At the MACE-MPA-0 (machine-learned potential) level, orthorhombic Cu$_3$PdPt (#44) (remark: without LO-TO splitting) shows a highest Γ-point phonon frequency of 209 cm-1.
According to HISS, ScBiTe (P4/nmm) (remark: without LO-TO splitting) has a highest Γ-point phonon frequency of 206 cm-1.
At the PET-MAD-S 1.6 (machine-learned potential) level, Cs2GeCl2At2 (I4/mmm) (remark: without LO-TO splitting) shows a highest Γ-point phonon frequency of 135 cm-1.
According to SevenNet-l3i5+D3(BJ) (machine-learned potential), B4NP2As (Pmm2) (remark: without LO-TO splitting) has a highest Γ-point phonon frequency of 1090 cm-1.
At the PET-OMAD-S (machine-learned potential) level, YScCSe (P63mc) (remark: without LO-TO splitting) shows a highest Γ-point phonon frequency of 541 cm-1.
According to r²SCAN, cubic Au$_2$CaMn (#225) (remark: without LO-TO splitting) has a highest Γ-point phonon frequency of 228 cm-1.
At the PBEsol level, hexagonal MgO$_3$Pd (#194) (remark: without LO-TO splitting) shows a highest Γ-point phonon frequency of 774 cm-1.
At the PET-OMat-S (machine-learned potential) level, orthorhombic AlAsGaSb (#26) (remark: without LO-TO splitting) shows a highest Γ-point phonon frequency of 336 cm-1.
According to PBEsol, orthorhombic GaN$_3$ScY (#44) (remark: without LO-TO splitting) has a highest Γ-point phonon frequency of 579 cm-1.
At the PET-OMat-S (machine-learned potential) level, Sn2Si4C5Ge (Pmm2) (remark: without LO-TO splitting) shows a highest Γ-point phonon frequency of 763 cm-1.
At the SevenNet-0 (machine-learned potential) level, tetragonal LuO$_6$RuSr$_2$ (#123) (remark: not the ground state; without LO-TO splitting) shows a highest Γ-point phonon frequency of 731 cm-1.
According to PBEsol, trigonal Ge$_3$Pb$_3$S$_2$Se$_4$ (#164) (remark: without LO-TO splitting) has a highest Γ-point phonon frequency of 234 cm-1.
According to PET-OMat-S (machine-learned potential), orthorhombic CoRu$_4$ (#71) (remark: without LO-TO splitting) has a highest Γ-point phonon frequency of 227 cm-1.
According to SevenNet-0 (machine-learned potential), TiNb3Pd12 (P-3m1) (remark: without LO-TO splitting) has a highest Γ-point phonon frequency of 194 cm-1.
According to PET-OMat-S (machine-learned potential), Fe2Co5Ni3 (P3m1) (remark: without LO-TO splitting) has a highest Γ-point phonon frequency of 279 cm-1.
At the PBEsol level, Ba3N (Cmme) (remark: without LO-TO splitting) shows a highest Γ-point phonon frequency of 409 cm-1.
According to PBEsol, tetragonal Al$_5$NbNiRu$_5$ (#119) (remark: without LO-TO splitting) has a highest Γ-point phonon frequency of 372 cm-1.
According to r²SCAN, trigonal Cd$_5$HgS$_5$Te (#156) (remark: without LO-TO splitting) has a highest Γ-point phonon frequency of 292 cm-1.
According to PBEsol, tetragonal BiCd$_2$PRb$_2$ (#99) (remark: without LO-TO splitting) has a highest Γ-point phonon frequency of 210 cm-1.
At the HSE06 level, tetragonal CaPt$_2$SnZn (#129) (remark: without LO-TO splitting) shows a highest Γ-point phonon frequency of 216 cm-1.
At the Stillinger-Weber (force field) level, rhombohedral CdHg$_2$Te$_5$Zn$_2$ (#160) (remark: without LO-TO splitting) shows a highest Γ-point phonon frequency of 267 cm-1.
At the PBEsol level, tetragonal In$_6$MgSc (#123) (remark: without LO-TO splitting) shows a highest Γ-point phonon frequency of 177 cm-1.
According to PET-OMat-S (machine-learned potential), rhombohedral C$_3$Sb$_2$Ta$_5$ (#166) (remark: without LO-TO splitting) has a highest Γ-point phonon frequency of 647 cm-1.
At the r²SCAN level, hexagonal CoFeSi (#194) (remark: doubtful; without LO-TO splitting) shows a highest Γ-point phonon frequency of 403 cm-1.
At the rVV10 level, triclinic C$_{16}$Cl$_8$N$_2$ (#2) (remark: without LO-TO splitting) shows a highest Γ-point phonon frequency of 2187 cm-1.
According to MACE-MPA-0 (machine-learned potential), TiV2Cr (Immm) (remark: without LO-TO splitting) has a highest Γ-point phonon frequency of 254 cm-1.
At the PET-OMat-S (machine-learned potential) level, trigonal Co$_4$Cr$_3$Sn$_2$ (#164) (remark: not the ground state; without LO-TO splitting) shows a highest Γ-point phonon frequency of 261 cm-1.
At the PET-OMat-S (machine-learned potential) level, tetragonal Ag$_2$EuGeSi (#107) (remark: without LO-TO splitting) shows a highest Γ-point phonon frequency of 347 cm-1.
According to PBEsol, trigonal CdHgSTe (#156) (+1.5% biaxial strain parallel to (11$\bar{2}$0)) (remark: without LO-TO splitting) has a highest Γ-point phonon frequency of 235 cm-1.
At the HISS level, orthorhombic Sc$_4$Se$_3$Sn (#65) (remark: without LO-TO splitting) shows a highest Γ-point phonon frequency of 262 cm-1.
At the PBEsol level, tetragonal CoSc$_2$Sn (#123) (remark: without LO-TO splitting) shows a highest Γ-point phonon frequency of 258 cm-1.
According to PBEsol, trigonal C$_2$Ge$_2$Nb$_3$Ti (#156) (remark: without LO-TO splitting) has a highest Γ-point phonon frequency of 650 cm-1.